Q: What does r2SCAN+rVV10 give for C20H24Mo2N2O8 (#2)?
A: The me* at 14° from [1−10] is 1.3 m_0, the me* at 16° from [01−1] is 9.9 m_0 and the me* at 10° from [111] is 41 m_0.

Q: What does r2SCAN+rVV10 give for BaAg2RuCl8 (#2)?
A: The me* at 8° from [01−1] is 2.7 m_0, the me* at 17° from [1−10] is 3.4 m_0 and the me* at 15° from [110] is 49 m_0.

Q: What does r2SCAN+rVV10 give for C9H20O4S2 (#2)?
A: The electron effective mass at 2° from the b axis is 0.76 m_0, the me* at 11° from [101] is 1.0 m_0 and the electron effective mass me* at 22° from a is 1.7 m_0.

Q: What does r2SCAN+U+rVV10 give for AgFe2Cl6 (C2)?
A: The me* at 23° from [101] is 19 m_0 and the b-axis electron effective mass is 49 m_0.

Q: What does r2SCAN+rVV10 give for Sr2AgN (#160)?
A: The mn* parallel to the (001) plane is 0.29 m_0 and the electron effective mass along c is 0.16 m_0.

Q: What does r2SCAN+rVV10 give for C12H15CuN3O5 (P-1)?
A: The me* at 18° from [1−10] is 19 m_0.

Q: What does r²SCAN give for Fr2RaNb2O7 (#12)?
A: The electron effective mass along [100] is 0.58 m_0 and the b-axis electron effective mass is 1.1 m_0.

Q: What does r2SCAN+rVV10 give for NaZrBr4 (#10)?
A: The electron m* at 3° relative to the c axis is 1.7 m_0, the b-axis electron effective mass is 2.7 m_0 and the electron effective mass at 3° from the normal to the bc plane is 16 m_0.

Task: estimate the r2SCAN+rVV10 result for ThSn2F8 (#12).
Answer: me* (24° from c*) 0.89 m_0, b-axis electron effective mass 0.96 m_0 and me* at 7° from [10−1] 1.3 m_0

Q: What does r²SCAN give for Cs2GaH3P4O14 (#14)?
A: The electron effective mass at 2° from the normal to the bc plane is 0.47 m_0, the b-axis electron effective mass is 0.53 m_0 and the electron m* at 2° relative to the c axis is 0.55 m_0.

Q: What does r2SCAN+rVV10 give for C10H13Cl2NO4 (#2)?
A: The electron effective mass at 14° from the b axis is 7.0 m_0, the electron effective mass at 18° from the normal to the bc plane is 22 m_0 and the electron m* at 12° relative to the c axis is 49 m_0.

Q: What does r2SCAN+rVV10 give for C24H22FeN4O2 (#2)?
A: The me* at 8° from [1−1−1] is 1.8 m_0, the me* at 8° from [1−11] is 7.0 m_0 and the me* at 15° from [110] is 29 m_0.